Simulation summary

MnFePt<sub>4</sub>Ni<sub>4</sub> in P2/m, No. 10 / GGA-PBEsol (remark: not the ground state) / energy of mixing from FePt2Ni2 and MnPt2Ni2 in the R-3m structure: 3.516 meV/atom / Poisson's ratio (Hill average): 0.329 / longitudinal speed of sound in a polycrystal: 4.784 km/s / transverse speed of sound in a polycrystal: 2.415 km/s / elastic Debye temperature: 344.1 K